DFT results

- Cu1 Ga1 O3 in R-3m: r²SCAN ρ_calc 5.95 g/cm3, E_compound − E_competing phases 111 meV/atom, E_coh 4.30 eV/atom
- LaH2 in Pnma: r²SCAN E_form -0.6 eV/atom [measured: LaH2 (Fm-3m): formation enthalpy -208 kJ/mol, or -0.719 eV/atom (298 K)]
- Li4 Nb1 O5 in P-1, start: HSE06: spin-polarised G₀W₀@HSE06 (with r²SCAN+U's spin-orbit coupling added) energy separation between spin-up and spin-down conduction band minima from one-shot GW on HSE06 with spin-orbit interaction 3.80 eV, energy of the lowest unoccupied d state above the CBM (G0W0 on HSE06, with SOC) 3.75 eV
- Ca1 H4 Y1 in P4/mmm: r²SCAN weight fraction released as H2 in the first step 1.52 %
- La8 O28 Tc3 Zr5 in R-3m: r²SCAN cell volume per atom 14 Å3/atom
- Ir1 O5 V2 in C2/c: r²SCAN+U cell volume per atom 10 Å3/atom
- Si5 Y1 in P-3m1: r²SCAN ρ_calc 3.20 g/cm3, E_compound − E_competing phases 70 meV/atom, E_coh 4.83 eV/atom, density of states at the Fermi energy 0.25 per eV per atom
- chalcopyrite LiGaTe2: r²SCANh theoretical smallest direct band-gap energy E_g,dir 2.73 eV, theoretical energy gap including spin-orbit interaction 2.34 eV, ρ_calc 4.60 g/cm3, E_compound − E_competing phases -33 meV/atom [measured: band gap 2.31 eV (chalcopyrite), band gap 2.41 eV (chalcopyrite, single crystal, 298 K)]